Simulation summary

## splitting in aqueous solution, by the F⁻ anion with the NH4⁺ cation, of the Si–N bond in the Si(NH2)2(OH)-NHSiH3 cluster used to model silicon nitride, 3 more waters included explicitly, 1 mol dm⁻³ etchant with its components already associated, proceeds associatively
r²SCAN-D4/SMD//B3LYP-D4 results
remark: this method missed its lab check
ΔG(separated reactants → adduct Int4) at 25 °C: 10.5 kJ/mol
Gibbs free energy of the fifth transition state (Si–N bond cleavage) relative to the separated reactants at 25 °C: 19.2 kJ/mol
G_rel of the product complex (25 °C, reference: infinitely separated reactants): -38.9 kJ/mol